With r²SCAN+rVV10, we obtain for glassy Si61B33H6 (2.066 g/cm3) (remark: a learned potential made the glass) a harmonic heat capacity at 100 K of 0.296 J/(g K), a harmonic heat capacity at 150 K of 0.486 J/(g K), a harmonic heat capacity at 200 K of 0.638 J/(g K), a harmonic heat capacity at 250 K of 0.754 J/(g K), a harmonic heat capacity at room temperature of 0.840 J/(g K) and a harmonic heat capacity at 400 K of 0.955 J/(g K).
With r²SCAN+rVV10, we obtain for amorphous In72Zn17Al11 oxide (remark: a learned potential made the glass) a harmonic heat capacity at 500 K of 0.457 J/(g K) and a harmonic heat capacity at 600 K of 0.471 J/(g K).
With r2SCAN meta-GGA, we obtain for melt-quenched amorphous Ti60Ta20Zr20 (remark: a learned potential made the glass; some cells are partly ordered) a harmonic heat capacity at 500 K of 0.294 J/(g K) and a harmonic heat capacity at 600 K of 0.296 J/(g K).
Calculations on amorphous Al39Hf25Sr21Y15 oxide with r²SCAN+rVV10 (remark: a learned potential made the glass) yield a harmonic heat capacity at 500 K of 0.498 J/(g K) and a harmonic heat capacity at 600 K of 0.517 J/(g K).
With r²SCAN+rVV10, we obtain for amorphous Si95Al5 oxynitride with 52% N (remark: a learned potential made the glass) a harmonic heat capacity at 500 K of 0.963 J/(g K) and a harmonic heat capacity at 600 K of 1.03 J/(g K).
With r²SCAN+rVV10, we obtain for glassy Si86C14 (2.431 g/cm3) (remark: a learned potential made the glass) a harmonic heat capacity at 100 K of 0.275 J/(g K), a harmonic heat capacity at 150 K of 0.446 J/(g K), a harmonic heat capacity at 200 K of 0.576 J/(g K), a harmonic heat capacity at 250 K of 0.669 J/(g K), a harmonic heat capacity at room temperature of 0.736 J/(g K) and a harmonic heat capacity at 400 K of 0.819 J/(g K).
Calculations on glassy 69.3ZrO2-30.7Ta2O5 (mol%) with r²SCAN+rVV10 (remark: a learned potential made the glass) yield a harmonic heat capacity at 100 K of 0.147 J/(g K), a harmonic heat capacity at 150 K of 0.222 J/(g K), a harmonic heat capacity at 200 K of 0.281 J/(g K), a harmonic heat capacity at 250 K of 0.324 J/(g K), a harmonic heat capacity at room temperature of 0.357 J/(g K) and a harmonic heat capacity at 400 K of 0.399 J/(g K).
With r²SCAN+rVV10, we obtain for glassy As32Si25Te43 (remark: a learned potential made the glass) a harmonic heat capacity at 500 K of 0.282 J/(g K) and a harmonic heat capacity at 600 K of 0.285 J/(g K).
Calculations on glassy As9S85Se6 with r²SCAN+rVV10 (remark: a learned potential made the glass) yield a harmonic heat capacity at 500 K of 0.614 J/(g K) and a harmonic heat capacity at 600 K of 0.623 J/(g K).
With r²SCAN+rVV10, we obtain for amorphous Si58Ge30Zr12 oxide (remark: a learned potential made the glass; the cells have voids) a harmonic heat capacity at 100 K of 0.237 J/(g K), a harmonic heat capacity at 150 K of 0.355 J/(g K), a harmonic heat capacity at 200 K of 0.451 J/(g K), a harmonic heat capacity at 250 K of 0.529 J/(g K), a harmonic heat capacity at room temperature of 0.593 J/(g K) and a harmonic heat capacity at 400 K of 0.689 J/(g K).
With r²SCAN+rVV10, we obtain for glassy 69Al2O3-31Y2O3 (mol%) (remark: a learned potential made the glass) a harmonic heat capacity at 500 K of 0.762 J/(g K) and a harmonic heat capacity at 600 K of 0.796 J/(g K).
Calculations on amorphous Si70N30 at 2.607 g/cm³ with r²SCAN+rVV10 (remark: a learned potential made the glass) yield a harmonic heat capacity at 100 K of 0.235 J/(g K), a harmonic heat capacity at 150 K of 0.399 J/(g K), a harmonic heat capacity at 200 K of 0.533 J/(g K), a harmonic heat capacity at 250 K of 0.636 J/(g K), a harmonic heat capacity at room temperature of 0.715 J/(g K) and a harmonic heat capacity at 400 K of 0.823 J/(g K).
With r2SCAN meta-GGA, we obtain for melt-quenched amorphous Fe72Co17P11 (remark: a learned potential made the glass; some cells are partly ordered) a harmonic heat capacity at 500 K of 0.449 J/(g K) and a harmonic heat capacity at 600 K of 0.454 J/(g K).
With r²SCAN+rVV10, we obtain for amorphous Si55Ca36Mg9 oxide (remark: a learned potential made the glass) a harmonic heat capacity at 100 K of 0.291 J/(g K), a harmonic heat capacity at 150 K of 0.447 J/(g K), a harmonic heat capacity at 200 K of 0.570 J/(g K), a harmonic heat capacity at 250 K of 0.666 J/(g K), a harmonic heat capacity at room temperature of 0.743 J/(g K) and a harmonic heat capacity at 400 K of 0.855 J/(g K).
With r²SCAN+rVV10, we obtain for glassy Hf0.51Al0.49O0.99N0.51 (remark: a learned potential made the glass) a harmonic heat capacity at 100 K of 0.127 J/(g K), a harmonic heat capacity at 150 K of 0.199 J/(g K), a harmonic heat capacity at 200 K of 0.259 J/(g K), a harmonic heat capacity at 250 K of 0.308 J/(g K), a harmonic heat capacity at room temperature of 0.345 J/(g K) and a harmonic heat capacity at 400 K of 0.395 J/(g K).
With r²SCAN+rVV10, we obtain for amorphous Si71B24P5 oxide (remark: a learned potential made the glass; the cells have voids) a harmonic heat capacity at 500 K of 1.01 J/(g K) and a harmonic heat capacity at 600 K of 1.08 J/(g K).
With r²SCAN+rVV10, we obtain for glassy Si43N27C21H9 (2.811 g/cm3) (remark: a learned potential made the glass) a harmonic heat capacity at 100 K of 0.159 J/(g K), a harmonic heat capacity at 150 K of 0.323 J/(g K), a harmonic heat capacity at 200 K of 0.481 J/(g K), a harmonic heat capacity at 250 K of 0.621 J/(g K), a harmonic heat capacity at room temperature of 0.739 J/(g K) and a harmonic heat capacity at 400 K of 0.913 J/(g K).
Calculations on glassy Ge6Te83Se11 with r²SCAN+rVV10 (remark: a learned potential made the glass) yield a harmonic heat capacity at 100 K of 0.175 J/(g K), a harmonic heat capacity at 150 K of 0.192 J/(g K), a harmonic heat capacity at 200 K of 0.199 J/(g K), a harmonic heat capacity at 250 K of 0.203 J/(g K), a harmonic heat capacity at room temperature of 0.205 J/(g K) and a harmonic heat capacity at 400 K of 0.207 J/(g K).
With r²SCAN+rVV10, we obtain for glassy Si90N10 (2.528 g/cm3) (remark: a learned potential made the glass) a harmonic heat capacity at 100 K of 0.281 J/(g K), a harmonic heat capacity at 150 K of 0.442 J/(g K), a harmonic heat capacity at 200 K of 0.566 J/(g K), a harmonic heat capacity at 250 K of 0.654 J/(g K), a harmonic heat capacity at room temperature of 0.717 J/(g K) and a harmonic heat capacity at 400 K of 0.796 J/(g K).
Calculations on melt-quenched amorphous Co63Zr14Ta12Fe11 with r2SCAN meta-GGA (remark: a learned potential made the glass; some cells are partly ordered) yield a harmonic heat capacity at 500 K of 0.312 J/(g K) and a harmonic heat capacity at 600 K of 0.315 J/(g K).
Calculations on glassy 39.8Ta2O5-43.8TiO2-12.5Al2O3-3.9Nb2O5 (mol%) with r²SCAN+rVV10 (remark: a learned potential made the glass) yield a harmonic heat capacity at 500 K of 0.463 J/(g K) and a harmonic heat capacity at 600 K of 0.482 J/(g K).
Calculations on amorphous Si49C23N19H9 at 2.643 g/cm³ with r²SCAN+rVV10 (remark: a learned potential made the glass) yield a harmonic heat capacity at 500 K of 1.01 J/(g K) and a harmonic heat capacity at 600 K of 1.08 J/(g K).
With r²SCAN+rVV10, we obtain for glassy 60.5SiO2-16.3B2O3-14GeO2-9.3SrO (mol%) (remark: a learned potential made the glass) a harmonic heat capacity at 500 K of 0.872 J/(g K) and a harmonic heat capacity at 600 K of 0.930 J/(g K).
With r²SCAN+rVV10, we obtain for glassy B60N32Si8 (2.116 g/cm3) (remark: a learned potential made the glass) a harmonic heat capacity at 100 K of 0.214 J/(g K), a harmonic heat capacity at 150 K of 0.403 J/(g K), a harmonic heat capacity at 200 K of 0.594 J/(g K), a harmonic heat capacity at 250 K of 0.770 J/(g K), a harmonic heat capacity at room temperature of 0.926 J/(g K) and a harmonic heat capacity at 400 K of 1.17 J/(g K).